## NdCo2Ga5 (space group Immm)
DFT-r2SCAN results
remark: 4f moments left out
net magnetization: 0.0 μB/atom

## monoclinic Zr<sub>4</sub>Zn<sub>2</sub>O (space group C2/m)
DFT-r2SCAN results
net magnetization: 0.0 μB/atom

## tetragonal Ag<sub>2</sub>ZnSiTe<sub>4</sub> (space group I-42m)
DFT-r2SCAN results
net magnetization: 0.0 μB/atom

## tetragonal PtVO<sub>4</sub> (space group I4<sub>1</sub>md)
r2SCAN+U+rVV10 results
net magnetization: 0.0 μB/atom